DFT results

the reaction BHF* → BH* + F* on Mo(111) by RPBE//rev-vdW-DF2 -> forward activation barrier from the adsorbed reactant 0.33 eV
dissociation step *CH3C(C)C(C)CH3 → *CH3C(C)CCH3 + *C on the (0001) facet of Ru by rev-vdW-DF2 (remark: this method missed its lab check) -> forward activation barrier from the adsorbed reactant 1.28 eV